First-principles data

Compound; Symmetry; System; Functional; Average DOS within approximately ±0.4 eV of the Fermi level [states/eV per atom]
hexagonal Zr₃V₂Ge₃; P6₃/mcm, #193; neutral zirconium interstitial (Zrᵢ), 32 atoms/cell; HSE06; 0.405